Task: estimate the r2SCAN+rVV10 result for BuPO3H2 adsorbed on bare W(110) (non-dissociative adsorption, θ = 0.67 nm⁻²) (remark: at best metastable, as a reacted form is lower in r2SCAN+rVV10).
Answer: shortest O-W bond length between adsorbate and surface 2.24 Å, largest Δr(P–O) upon adsorption 0.069 Å, largest Δr(O–H) upon adsorption 0.044 Å and largest Δr(P–C) upon adsorption -0.014 Å

Q: What does r2SCAN+rVV10 give for EtOH adsorbed on bare monoclinic WO3(001) (non-dissociative adsorption, θ = 0.92 nm⁻²)?
A: The shortest O-W bond length between adsorbate and surface is 2.25 Å, the shortest hydrogen-to-acceptor distance, O-H···O, with the H from the adsorbate is 1.90 Å, the largest Δr(C–O) upon adsorption is 0.028 Å, the largest Δr(O–H) upon adsorption is 0.014 Å and the largest Δr(C–H) upon adsorption is -0.010 Å.